First-principles data

glassy HfSiO₄, reaction Si-O + H2S → Si-SH + H-O of one molecule with one Si-O bond, for one 1.63 Å Si–O bond chosen for a low-energy transition state, attacked Si bonded to 4 O, leaving O bonded to 1 Si and 1 Hf with a bond angle of 121° by rev-vdW-DF2 on r²SCAN+rVV10 geometries (remark: barely checked against measurements; a learned potential made the glass; other bonds change too; probably about 0.2 eV too low, to judge by coupled cluster on molecules; the search is unsure in glasses with a metal; the highest of 2 saddles) => ETS (vs. free gas + empty glass) 0.83 eV
Fe on Hf's site in free-standing monolayer 1T-HfSe2 by r²SCAN+rVV10 (remark: depends on the cell's size; a lower bound, as the guest's own compounds aren't counted; not checked against measurements) => defect formation energy in the neutral charge state, Hf-rich limit, bulk bcc Fe as the Fe reservoir 4.57 eV, defect formation energy in the neutral charge state, Se-rich limit, bulk bcc Fe as the Fe reservoir 0.16 eV
amorphous In-Ga-O with In:Ga = 2:1, In atom (bonded to 6 O; 3.40 Å from the defect) at interstitial H (charge -1; as H on metal; nearest metals Ga at 1.5 Å, In at 2.5 Å, Ga at 2.6 Å, Ga at 3.1 Å and In at 3.4 Å) by HSE06 on r²SCAN geometries (remark: such values missed their lab check, which had only other elements; a learned potential made the glass; usually not the lowest form at this charge; includes a lasting rearrangement of the glass; the sign means little, as η is near 1) => ¹¹⁵In nuclear quadrupole coupling constant (C_Q) 245 MHz
H₂/Si-terminated NiSi₂(111) with an Ni precoverage of 13.0 nm⁻², in-plane cell area 1.15 nm² by optB88-vdW//rev-vdW-DF2 (remark: the same calculation in rev-vdW-DF2 missed its lab check on clean surfaces; it binds differently on the clean surface) => coverage-induced change in adsorption energy from the clean surface (positive if weaker) -0.37 eV
reaction Cu(Me-amd)* → Cu* + Me-amd* on Al/Cu-terminated θ-CuAl2(101), Me-amd: N,N'-dimethylacetamidinate by harmonic transition-state theory on RPBE//rev-vdW-DF2 => base-10 logarithm of the forward reaction rate constant in s⁻¹ at 200 °C 7.3, base-10 logarithm of the forward reaction rate constant in s⁻¹ at 300 °C 8.1, base-10 logarithm of the forward reaction rate constant in s⁻¹ at 400 °C 8.7, log10(k_rev/s⁻¹) at 300 °C, per site at unit coverages 8.1, log10 of the reactive uptake coefficient per gas-surface collision at T = 300 °C 0.0
Ta-doped anatase TiO₂ (I41/amd) with 1.56% of the Ti sites substituted (4.6×10²⁰ cm⁻³), neutral dopants in a periodic supercell, undoped r2SCAN lattice parameters, without SOC by r2SCAN (remark: not checked against measurements) => free-electron density normalized to the dopant density (n/N_dop) 1
the reaction AlH2I* → AlH2* + I* on Al-terminated Ni2Al3(10-11) by rev-vdW-DF2 => length of the breaking Al-I bond in the transition state 3.22 Å, rigid-slab imaginary frequency at the first-order saddle point, given as a positive number 74 cm-1, q_ads(TS), net Bader charge -1.38 e, ΔZPE‡ (forward) -0.01 eV
cubic molybdenum (Im3̄m), Cl_Mo–S_Mo defect pair, 108-site supercell, 3.09 Å apart on lattice sites 3.15 Å apart, no shared host neighbours by r2SCAN => V_rel(pair) − ΣV_rel(isolated defects) 3.1 Å³, maximum host-atom displacement 0.06 Å, Cl Bader charge -0.78 e, shortest chlorine-molybdenum distance 2.47 Å, offset Δr(Cl) from the lattice site 0.63 Å, S Bader charge -1.02 e
orthorhombic titanium disilicide (Cmcm), Be solute, Δμi ≤ 0 and vacancy E_f ≥ 0 as the only bounds on the rich limits, no limits from other compounds by PBEsol on r²SCAN geometries (remark: the same calculation in r2SCAN missed its lab check) => equilibrium Ea for Si-vacancy-assisted diffusion from the ground-state site, Ti-rich 1.31 eV, Si-rich equilibrium activation enthalpy of diffusion via V_Si, with its most stable site as the zero of energy 2.32 eV
Ge on Si's site near the interface of SiO2 on Si0.5Ge0.5(001) strained to Si, 1.2 Å into the amorphous SiO2 from interface 1, at a site bonded to 4 O, Fermi level at the VBM of Si0.5Ge0.5, against Ge and Si by HSE06 (remark: one site in one model; not checked against measurements) => E_f (q = 0) 3.68 eV
the aqueous equilibrium [Zn(H2O)6]²⁺ + C4H13N3 ⇌ [Zn(C4H13N3)(H2O)3]²⁺ + 3 H2O, ligand, in any protonation state: diethylenetriamine by PBE0-D3(BJ)/SMD//B3LYP-D4 with 12 explicit outer waters (remark: the same calculation in ωB97M-V/SMD missed its lab check; the method's mean absolute error on like measurements is 3.3 log units) => common logarithm of the equilibrium binding constant at 25 °C 14.2
cubic ordered In₀.₂₅Al₀.₇₅As (P4̄3m), substitutional Cd on the In site, alloy with an ordered atomic arrangement by r²SCAN with HSE06 band edges (remark: may be too deep; only probably shallow; this method missed its lab check) => acceptor ionization energy (0/-) 0.18 eV, (0/-) charge transition level below the CBM 1.97 eV